First-principles data

HfZrO4 [Pc], Si on Hf's site next to interstitial O, polar orthorhombic phase, Hf and Zr in alternate (001) planes, charge -2, on the O site with 2 Hf at 2.04 to 2.13 Å and 1 Zr at 2.17 Å and the O site with 2 Zr at 2.03 to 2.16 Å and 1 Hf at 2.13 Å
functional: r²SCAN
remark: such values missed their lab check, which had only other elements; the frozen core may make Hf's shifts 10 to 20% too large
Hf 4f EB(defective) − EB(pristine) in the initial-state picture for an atom 2.3 Å from the defect centre: -0.13 eV
Hf 4f EB(defective) − EB(pristine) in the initial-state picture for an atom 4.6 Å from the defect centre: -0.40 eV